First-principles data

According to LDA, MoB2 (space group P63/mmc, hexagonal) (remark: doubtful: it includes the strain energy of another functional's geometry) has a formation energy of -0.5 eV per atom. As measured, MoB2 (hexagonal, P6/mmm) has a formation enthalpy of -96.2 kJ/mol (298 K).
According to PBE+D2, scacchite (MnCl2) (space group R-3m) (remark: not the ground state) has a formation energy of -1.1 eV per atom. Measurements on it find a formation enthalpy of -481.3 kJ/mol (hexagonal).